compound  symmetry  functional  remark  energy of mixing from InGa2Al3As6 and InGa2Al3P6 in the P1 structure [meV/atom]
Al6Ga4In2As3P9  P1, no. 1  r2SCAN  doubtful: it includes the strain energy of another functional's geometry  4.220